Calculated properties

1. LaPr3PdCu3 (Pmm2): r²SCAN (remark: 4f moments left out) magnetic moment per atom 0.0 μB/atom